DFT results

At the WC level, the (001) surface of ZrTi2Nb6 (C2/m) (14.0 Å film) shows a work function of 4.01 eV.
At the DFT-PBEsol level, the (10-10) facet of FeMnSi (P-62m) (10.9 Å film) shows a net moment of 1.46 μB/atom.
According to SG4, Al6As5N (P31m) has a volume of 20.0 Å³/atom.
According to M05, ZrGeO4 (I41/a) has a theoretical widest gap near the Fermi level of 6.731 eV and a theoretical gap between filled and empty levels of 6.731 eV.